First-principles data

Task: estimate the RPBE//r2SCAN+rVV10 result for the reaction HfCp(NMe2)3 → C11H22HfN3* + H* (by C-H scission, on the surface's metal atoms; HfCp(NMe2)3 = (cyclopentadienyl)tris(dimethylamido)hafnium) on W(110) + (2×1)-O(3-fold hollow) at θ = 1/2 (lateral cell area: 1.13 nm²) (remark: not checked against measurements).
Answer: energy of the adsorbed products relative to the separated reactants 2.56 eV

Q: What does HSE06-D3(BJ)//r2SCAN+rVV10 give for the reaction O-H* + Mo(NMe2)4 → O-Mo(NMe2)3* + HNMe2 (Mo(NMe2)4 = tetrakis(dimethylamido)molybdenum) at a full inhibitor layer of bis(dimethylamino)dimethylsilane (bound by SiMe2(NMe2)2 + H* → SiC4H12N* + C2H7N; 1.8 per nm²), less one molecule per cell, on amorphous Al₂O₃ surface with an OH density of 7.2 nm⁻² (lateral cell area: 1.11 nm²) (remark: not checked against measurements; its electronic state is in doubt; one patch of a glass that a learned potential made; the slab has a lower form)?
A: The reaction energy from the separated reactants to the separated products is -0.44 eV.

Q: What does rev-vdW-DF2//r2SCAN+rVV10 give for the reaction MeSH → CH3S* + H* (MeSH = methanethiol) on bare Mo(110) (1.12 nm² cell) (remark: not checked against measurements)?
A: The energy of the adsorbed products relative to the separated reactants is -3.23 eV.

Q: What does HSE06-D3(BJ)//r2SCAN+rVV10 give for the reaction GeH2(g) → GeH2* (addition to dangling bonds; the Ge atom bridges the two sites) at the two atoms of one dimer (bare Ge and bare Ge) on 2×1-reconstructed Ge(001), otherwise H-terminated (2.56 nm² slab cell) (remark: not checked against measurements)?
A: The reaction energy ΔE, separated reactants → product is -2.67 eV.

Q: What does optB88-vdW//rev-vdW-DF2 give for the surface step CCCCC(ads) → CCCC(ads) + C(ads) on C54-phase TiSi₂(111) with Si termination (remark: not checked against measurements; the surface itself rearranges)?
A: The reaction energy with each species adsorbed separately is 0.34 eV.

Q: What does optB88-vdW//rev-vdW-DF2 give for *CH₃C(CH₃)CH₃ → *CH₃C(CH₂)CH₃ + *H over Ru(10-11) (remark: not checked against measurements)?
A: The reaction energy with each species adsorbed separately is -0.72 eV.

Task: estimate the RPBE//rev-vdW-DF2 result for *C₂H₆ → *C₂H₅ + *H on Al₃Ti(110) (Al-terminated) (remark: not checked against measurements).
Answer: reaction energy with each species adsorbed separately 0.79 eV

Q: What does RPBE//rev-vdW-DF2 give for the reaction MoOCl2* → MoOCl* + Cl* on Si-terminated tetragonal MoSi2(112) (remark: this method puts whole depositions too far uphill)?
A: The reaction energy with each species adsorbed separately is -1.07 eV.